DFT results

PBEsol predicts that Ar on Mo's site at the 1/2⟨111⟩ 71° mixed dislocation in Mo (Im-3m) (Burgers vector 1/2⟨111⟩, line along ⟨111⟩, glide plane (110), one defect per 8.1 Å of line) has a nearest-neighbor distance of Ar at the dislocation core of 2.55 Å, a net charge of Ar at the dislocation core from Löwdin population analysis of 0.35 e, a separation between the most favourable binding site and the centre of the dislocation core of 2.1 Å and a ΔV/V (Voronoi) of its most favorable site in the clean core of 12.4 %.